First-principles data

ordered In0.8Ga0.2Te0.6Se0.4 (R-3m) by DFT (PBEsol) -> polycrystalline shear modulus in the Voigt-Reuss-Hill approximation 19.55 GPa, VRH Young's modulus 52.24 GPa, C11 79.02 GPa, C12 38.09 GPa, C13 42.65 GPa, C33 74.42 GPa